{"compound": "Ca4Nb2O9", "space_group": "P21/c", "method": "DFT-HSE06", "computed min. direct gap [eV]": 4.65, "computed band gap with SOC [eV]": 4.60}
{"compound": "Zn2NI", "space_group": "Pnma", "method": "GW (G₀W₀@r2SCAN)", "computed min. direct gap [eV]": 3.38, "spectral weight of the quasiparticle peak at the VBM": 0.78, "quasiparticle renormalization factor Z at the CBM": 0.80, "computed band gap with SOC [eV]": 3.18, "computed minimum direct band gap with spin-orbit coupling [eV]": 3.26}